First-principles data

Task: estimate the LDA result for h-boron nitride (P6_3/mmc) (-2.4% biaxial strain in the (0001) plane).
Answer: strain energy per atom 38.59 meV/atom and average in-plane stress (tensile positive) -32.24 GPa

Task: estimate the MACE-MPA-0 (machine-learned potential) result for Mg3Cd5 (P3m1) (+1.5% uniaxial strain along [1-100]).
Answer: average volume per atom 22.6 Å^3/atom

Q: What does PBE+D3(BJ) give for BiSbTe3 (R3m) (+3% shear strain between [11-20] and [1-100])?
A: The average nearest-neighbor distance ⟨dNN⟩ is 3.048 Å, the shortest Bi–neighbor distance in the first coordination shell is 3.051 Å and the first-shell Bi bond distance (max.) is 3.249 Å.

Q: What does PBEsol give for CoZnO2 (Cm) (-1.5% biaxial strain in the (001) plane)?
A: The average volume per atom is 11.2 Å^3/atom.